DFT results

We ran HSE06 on r2SCAN geometries on an O atom (bonded to 3 In and 1 Ga; 3.32 Å from the defect) at interstitial H (charge -1; as H on metal; nearest metals In at 1.9 Å, Zn at 2.0 Å, In at 2.0 Å, Ga at 3.2 Å and In at 3.5 Å) in In-Ga-Zn oxide (amorphous, 4:1:1 metal atomic ratio) (remark: such values missed their lab check; a learned potential made the glass; usually not the lowest form at this charge) and found that its quadrupole coupling C_Q of ¹⁷O is 2.15 MHz.
We ran DFT (r2SCAN) on zinc blende AlN with Er on 4.17% of the cation sites (stress-free, one quasi-random Al46Er2N48 cell) (remark: not checked against measurements) and found that its lattice constant a is 4.405 Å.